Computed values

Calculations on AgCrTe₂ [R3m] with DFT-PBE yield a total magnetic moment per atom of 0.75 μB per atom. Calculations on a (101)-oriented slab of CuO (about 8 Å thick, with Se for the outermost O) with DFT (r2SCAN) yield a total magnetic moment per atom of 0.11 μB per atom.